OH-terminated amorphous SiO2 (4.1 OH nm⁻²), reaction O-H* + AlCl3 → O-AlCl2* + HCl at a full inhibitor layer of (dimethylamino)trimethylsilane (bound by SiMe3(NMe2) + H* → SiC3H9* + C2H7N; 2.8 per nm²), in-plane cell area 1.45 nm² by r2SCAN+rVV10 (remark: one patch of a glass that a learned potential made; the slab has a lower form) => d(H–Cl) of the reacting pair at the TS 1.32 angstrom, d(Al–O) of the reacting pair at the TS 1.83 angstrom, d(O–H) of the reacting pair at the TS 1.73 angstrom, d(Al–Cl) of the reacting pair at the TS 2.45 angstrom
amorphous Si3N4 with surface densities of 4.3 NH2 and 4.3 NH per nm², reaction N-H* + TiCl4 → N-TiCl3* + HCl at a full inhibitor layer of acetic acid (bound by AcOH + NH2* → C2H3O2* + NH3; 4.3 per nm²), in-plane cell area 1.16 nm² by r2SCAN+rVV10 (remark: one patch of a glass that a learned potential made; the slab has a lower form) => d(H–Cl) of the reacting pair at the TS 1.44 angstrom, d(Ti–N) of the reacting pair at the TS 1.96 angstrom, d(N–H) of the reacting pair at the TS 1.47 angstrom, d(Ti–Cl) of the reacting pair at the TS 3.22 angstrom
OH-terminated amorphous Ta2O5 (4.7 OH nm⁻²), reaction O-H* + MoCl5 → O-MoCl4* + HCl at a full inhibitor layer of bis(dimethylamino)dimethylsilane (bound by SiMe2(NMe2)2 + H* → SiC4H12N* + C2H7N; 3.1 per nm²), less one molecule per cell,, in-plane cell area 1.27 nm² by r2SCAN+rVV10 (remark: an unconfirmed saddle; one patch of a glass that a learned potential made; other bonds change too; the slab has a lower form) => d(H–Cl) of the reacting pair at the TS 1.42 angstrom, d(Mo–O) of the reacting pair at the TS 1.91 angstrom, d(O–H) of the reacting pair at the TS 1.41 angstrom, d(Mo–Cl) of the reacting pair at the TS 2.72 angstrom
OH-terminated amorphous Al2O3 (7.2 OH nm⁻²), reaction O-H* + MoO2Cl2 → O-MoO2Cl* + HCl at a full inhibitor layer of acetylacetone (enol) (bound by Hacac + OH* → C5H7O2* + H2O; 3.6 per nm²), less one molecule per cell,, in-plane cell area 1.11 nm² by r2SCAN+rVV10 (remark: one patch of a glass that a learned potential made; the slab has a lower form) => d(H–Cl) of the reacting pair at the TS 1.66 angstrom, d(Mo–O) of the reacting pair at the TS 1.90 angstrom, d(O–H) of the reacting pair at the TS 1.09 angstrom, d(Mo–Cl) of the reacting pair at the TS 3.19 angstrom
OH-terminated amorphous HfO2 (6.7 OH nm⁻²), reaction O-H* + HfCl4 → O-HfCl3* + HCl at a full inhibitor layer of bis(dimethylamino)dimethylsilane (bound by SiMe2(NMe2)2 + H* → SiC4H12N* + C2H7N; 1.7 per nm²), in-plane cell area 1.19 nm² by r2SCAN+rVV10 (remark: one patch of a glass that a learned potential made) => d(H–Cl) of the reacting pair at the TS 1.39 angstrom, d(Hf–O) of the reacting pair at the TS 2.11 angstrom, d(O–H) of the reacting pair at the TS 1.50 angstrom, d(Hf–Cl) of the reacting pair at the TS 3.10 angstrom
model native oxide of Cu: Cu2O(100), bridging OH coverage 5.6 per nm², reaction O-H* + MoCl5 → O-MoCl4* + HCl at a full inhibitor layer of (dimethylamino)trimethylsilane (bound by SiMe3(NMe2) + H* → SiC3H9* + C2H7N; 2.8 per nm²), in-plane cell area 1.43 nm² by r2SCAN+rVV10 (remark: an unconfirmed saddle) => d(H–Cl) of the reacting pair at the TS 1.37 angstrom, d(Mo–O) of the reacting pair at the TS 1.81 angstrom, d(O–H) of the reacting pair at the TS 1.54 angstrom, d(Mo–Cl) of the reacting pair at the TS 2.90 angstrom
hydroxylated m-ZrO2(-111), bridging OH coverage 4.5 nm⁻², reaction O-H* + MoO2Cl2 → O-MoO2Cl* + HCl at a full inhibitor layer of acetic acid (bound by AcOH + OH* → C2H3O2* + H2O; 4.5 per nm²), less one molecule per cell,, in-plane cell area 1.33 nm² by r2SCAN+rVV10 => d(H–Cl) of the reacting pair at the TS 1.84 angstrom, reacting Mo-O distance at the transition state (shorter of two) 2.06 angstrom, reacting Mo-O distance at the transition state (longer of two) 2.19 angstrom, d(O–H) of the reacting pair at the TS 1.02 angstrom, d(Mo–Cl) of the reacting pair at the TS 3.01 angstrom